DFT results

ordered In0.125Ga0.875 (I4/mmm); PBEsol (remark: doubtful: the cell and its end members may not have kept one structure); mixing energy relative to In and Ga in the I4/mmm structure 27.26 meV/atom